Q: What does r2SCAN on a learned potential's paths give for V_Pt migration in YPt2B (space group P6222, no. 180) (path: the easiest)?
A: The migration barrier is 1.79 eV.

Task: estimate the r2SCAN on a learned potential's paths result for O migration by the vacancy mechanism in orthorhombic LaYO3 (space group Pnma) (charge: -2, path: the easiest).
Answer: migration barrier 0.45 eV